r2SCAN on HSE06 geometries run on 3C-silicon carbide, Rh atom occupying a Si lattice site (Rh_Si), polytype 3C, defect charge -1, total spin 1, point group close to Cs (remark: the ground state is unsure) finished: net spin on all the C atoms = 0.78 electrons, net spin on all the Rh atoms = 0.46 electrons, net spin on all the Si atoms = 0.76 electrons